DFT results

formula & system & functional & remark & transition-state Ru–C distance (reacting atoms) [Å] & transition-state C–Cu distance (reacting atoms) [Å] \\
\hline
clean Cu(111) surface & reaction Ru(tmm)(CO)3 → Ru(tmm)(CO)2* + CO* (Ru(tmm)(CO)3 = tricarbonyl(trimethylenemethane)ruthenium) at a full inhibitor layer of aniline (bound by aniline → C6H6N* + ½ H2; 5.4 per nm²), 1.48 nm² cell & r2SCAN+rVV10 & a surface atom is drawn up, over an unknown barrier; an unconfirmed saddle & 3.06 & 1.83 \\